Calculated properties

Within r2SCAN meta-GGA, the vacancy–fluorine complex (v<sub>Si</sub>–F<sub>O</sub>) in sinoite (disilicon dinitride oxide) (net charge -3 e) (remark: such values missed their lab check; the frozen core may make Si's shifts 10 to 20% too large) is found to have a Si 2p binding energy shift relative to defect-free bulk in the initial-state approximation (single atom 3.7 Å from the defect centre) of -1.44 eV. The vacancy–boron complex (v<sub>N</sub>–B<sub>Si</sub>) in beta-silicon nitride (net charge 0, on the nitrogen lattice site with 3 N–Si bonds of 1.73 Å) was studied in r2SCAN meta-GGA (remark: such values missed their lab check; the frozen core may make Si's shifts 10 to 20% too large), where its initial-state chemical shift of the Si 2p binding energy with respect to the defect-free host, averaged over 2 atoms located 2.4 Å from the center of the defect equals 0.13 eV and its initial-state chemical shift of the Si 2p binding energy with respect to the defect-free host, averaged over 2 atoms located 3.4 Å from the center of the defect equals -0.07 eV.